Calculated properties

Compound & Space group & Functional & Remark & Result \\
\hline
AgAlTe₂ & #84 & TPSS & - & harmonic mean of the directional hole effective masses 0.732 m₀ \\
YScInN₃ & #156 & PBEsol & doubtful & harmonic mean of the directional hole effective masses 0.411 m₀ \\
Rb₃ClBr₂ & #164 & LDA & - & harmonic mean of the directional hole effective masses 1.411 m₀; G_Hill 9.04 GPa; VRH Young's modulus 23.74 GPa; C11 33.00 GPa; C12 12.33 GPa \\
LiLaS2 & R3m & PBEsol & - & harmonic mean of the directional hole effective masses 0.773 m₀ \\
Mg₂SnGeO₆ & #146 & r2SCAN & - & harmonic mean of the directional hole effective masses 1.869 m₀; G_Hill 96.14 GPa; VRH Young's modulus 243.4 GPa; highest phonon frequency at q = 0 for the cell used in the calculation 675.0 1/cm; mixing enthalpy with respect to R-3 MgGeO₃ and R-3 MgSnO₃ 12.34 meV/atom; VRH Poisson's ratio 0.266 \\
BaAgAuSiSe4 & C2 & TM & - & harmonic mean of the directional hole effective masses 0.384 m₀ \\
SrZnCdF₆ & #149 & optB88-vdW & - & harmonic mean of the directional hole effective masses 4.333 m₀; mixing enthalpy with respect to P-31m SrZn₂F₆ and P-31m SrCd₂F₆ 6.429 meV/atom \\
CsZnTlCl₄ & #107 & LDA & - & harmonic mean of the directional hole effective masses 1.911 m₀; G_Hill 6.57 GPa; VRH Young's modulus 18.27 GPa; C11 53.52 GPa; C12 13.89 GPa \\
β-RbSiH₃ & - & HISS & - & harmonic mean of the directional hole effective masses 0.995 m₀; G_Hill 6.82 GPa; VRH Young's modulus 16.94 GPa; VRH Poisson's ratio 0.242; aggregate compressional wave velocity VP 3.089 km s⁻¹; transverse elastic wave velocity in the polycrystal 1.801 km s⁻¹ \\
MgGeTe2 & P63mc & LDA & - & harmonic mean of the directional hole effective masses 0.322 m₀; G_Hill 8.45 GPa; VRH Young's modulus 23.47 GPa; C11 45.45 GPa; C12 30.47 GPa \\
AgCuAl₂Te₄ & #121 & SCAN & - & harmonic mean of the directional hole effective masses 0.251 m₀ \\
SnSiS₂Se₂ & #5 & SCAN+rVV10 & - & harmonic mean of the directional hole effective masses 0.668 m₀ \\
Ag₃VTe₄ & #215 & r2SCAN & - & harmonic mean of the directional hole effective masses 0.463 m₀; G_Hill 8.43 GPa; VRH Young's modulus 22.22 GPa; C11 35.65 GPa; C12 12.56 GPa; C44 6.82 GPa \\
Ba2TlInBr5Cl & P1 & PBEsol & - & harmonic mean of the directional hole effective masses 1.523 m₀; G_Hill 3.37 GPa; VRH Young's modulus 9.40 GPa; VRH Poisson's ratio 0.395; aggregate compressional wave velocity VP 2.131 km s⁻¹ \\
Al₄PAs₂Sb & #115 & r2SCAN & doubtful & harmonic mean of the directional hole effective masses 0.286 m₀ \\
LaAg₃AuIn & #160 & HSE06 & doubtful: the gap is so narrow that the bands may be inverted & harmonic mean of the directional hole effective masses 0.368 m₀ \\